First-principles data

At the r2SCAN+rVV10 on r2SCAN geometries level, one impact of a neutral 25 eV Ar atom on m-HfO2(001) (bare, reconstructed) (incident along the normal, on a line that passes 1.65 Å from O 0.1 Å below the top and 1.17 Å from O 1.7 Å below the top, slab at 0 K, at the moment of the greatest force on the projectile) (remark: not checked against measurements; one trajectory, not a mean) shows a potential energy (relative to the slab at rest and the projectile far away) of 7.47 eV.